Calculated properties

1. In<sub>4</sub>Ga<sub>3</sub>P<sub>5</sub>Sb<sub>2</sub> (#160): r2SCAN a-axis length 3.812 Å, lattice constant c 70.36 Å, mass per unit volume 6.003 g/cm³, avg. NN distance r<sub>NN</sub> 2.672 Å
2. NbW<sub>2</sub>S<sub>5</sub>Te (#8), -1.5% biaxial strain parallel to (010): GFN1-xTB (tight binding) DOS within ~0.2 eV of E<sub>F</sub> 0.726 states/eV per atom, total energy per atom referenced to zero strain 3.191 meV atom⁻¹, mean in-plane normal stress in the tension-positive convention -2.074 GPa
3. CsRbReO<sub>4</sub> (cesium rubidium rhenium oxide) (#82): PBEsol bulk elastic modulus 15 GPa
4. Mn<sub>2</sub>Ni<sub>3</sub> intermetallic (#166), -2.4% biaxial strain parallel to (10-10): PET-OMat-S (machine-learned potential) volume 10.4 Å³/atom
5. Hf<sub>3</sub>Ti<sub>5</sub>C<sub>4</sub>S<sub>2</sub>O<sub>2</sub> (#6): PBEsol formation energy from the elements -1.55 eV atom⁻¹
6. LaHgGa (P63/mmc): WC DOS within ~0.2 eV of E<sub>F</sub> 0.794 states/eV per atom
7. MnPtO3 (R-3): r2SCAN (remark: doubtful) direction-averaged hole mass m<sub>h</sub> (harmonic mean) 2.576 m_0
8. In<sub>4</sub>GaB<sub>2</sub>As<sub>7</sub> (#44): MACE-MPA-0 (machine-learned potential) (remark: without LO-TO splitting) highest Γ-point phonon frequency 434 1/cm